DFT results

[r2SCAN] wurtzite germanium carbide: cell volume per atom = 11.9 Å³/atom